First-principles data

When BuSH adsorbed on bare Co(0001) (molecular adsorbate, areal density 1.19 nm⁻²) is calculated with r2SCAN+rVV10 (remark: this method missed its lab check; at best metastable, as a reacted form is lower in r2SCAN+rVV10), the binding energy to the surface (negative if bound) is -1.60 eV. We ran HSE06-D3//r2SCAN+rVV10 on tBuNH2 adsorbed on amorphous SiO2 with 4.1 OH per nm² (molecular adsorbate, areal density 0.69 nm⁻²) (remark: the same calculation in r2SCAN+rVV10 missed its lab check; one small patch, and a learned potential made the glass; the surface is metastable, as it has a lower form; at best metastable, as a reacted form is lower in r2SCAN+rVV10) and found that its binding energy to the surface (negative if bound) is -1.27 eV.